- indium gallium oxide (amorphous, 1 In per 1 Ga), In atom (bonded to 5 O; 3.52 Å from the defect) at an O vacancy holding one H (charge -1; as H on metal; the missing O was bonded to 4 In; nearest metals In at 2.0 Å, In at 2.1 Å, In at 2.3 Å, In at 2.4 Å and In at 3.8 Å): HSE06 on r2SCAN geometries (remark: such values missed their lab check, which had only other elements; a learned potential made the glass; it may ionize in a larger cell; metals trap two of the electrons, and in HSE06 such forms are almost never as stable as charge +1) ¹¹⁵In C_Q 171 MHz